## YMn2NbO6 in P21/c
PBE+U results
lattice constant a: 5.485 Å
lattice constant b: 5.645 Å
lattice constant c: 9.730 Å
β of the conventional cell: 124.0 °

## CsInI2 in #164
MACE-MPA-0 (machine-learned potential) results
formation energy: -1.11 eV per atom